First-principles data

Calculations on Hf substituting for Zr (Hf(Zr)) in hexagonal Al6Sc2Zr in No. 191 (on 1 of 6 sublattice sites) with r2SCAN yield a substitution energy of 0.32 eV. With LDA (VWN), we obtain for Bi substituting for Si (Bi(Si)) in beta1-trinickel silicide (on 1 of 8 sublattice sites) a density of states within about 0.4 eV of the Fermi level of 0.587 states/eV per atom. With r2SCAN, we obtain for S substituting for N (S(N)) in cubic Hf3NZn3 in No. 227 (on 1 of 4 sublattice sites) a density of states within about 0.4 eV of the Fermi level of 0.532 states/eV per atom. Calculations on the orthorhombic GeIrY(010) surface in No. 62 (8.5 Å thick film) with PET-MAD-S 1.6 (machine-learned potential) yield a surface energy of 1.65 J/m2. With r²SCAN+rVV10, we obtain for the trigonal Co2NiPt3(0001) surface in No. 164 (19.3 Å thick film) a calculated band gap of 0.00 eV. With HSE12s+SOC, we obtain for Sr2HfS4 in Pbam a calculated smallest direct gap of 2.463 eV and a hole mass (harmonic mean over directions) of 0.615 m_e. With MN15, we obtain for a neutral missing Sr atom (v(Sr)) (site 2 of 2) in orthorhombic GeSe4Sr3 in No. 31 (calculated in a cell of 32 atoms) a calculated widest gap near the Fermi level of 2.866 eV and a calculated gap between filled and empty levels of 2.866 eV. Calculations on the (11-20) surface of Ti2PtNiAl2 in P-6m2 (6.5 Å film) with HSE06 yield a work function of 4.80 eV. Calculations on Ag3Al in C2/m with r²SCAN+SOC (remark: doubtful: it includes the strain energy of another functional's geometry) yield an energy of formation of -0.03 eV/atom. Calculations on P substituting for C (P(C)) in orthorhombic tungsten hemicarbide (on 1 of 8 sublattice sites) with SevenNet-0 (machine-learned potential) yield a substitution energy of 0.91 eV. Calculations on hexagonal AuCu2Hf3Zn3 in No. 189 with BEEF-vdW (remark: doubtful: it includes the strain energy of another functional's geometry) yield an energy of formation of -0.21 eV/atom. Calculations on a neutral missing Se atom (v(Se)) (site 3 of 3) in orthorhombic Ba2Se3 in No. 36 (30-site supercell, μ_Se at the Se-rich limit) with r²SCAN+D3(BJ)+SOC (remark: doubtful: it includes the strain energy of another functional's geometry) yield a defect formation energy of 0.55 eV.